wurtzite gallium nitride, Pd-for-Ga substitution, ground-state structure at each charge state q
functional: DFT (r2SCAN)
remark: not checked against measurements
acceptor level (-/0) above Ev: 1.71 eV
linear pressure coefficient of ε(0/-1) − E_VBM: 6 meV/GPa
d(EC − ET)/dp, 0/-1 level: 29 meV/GPa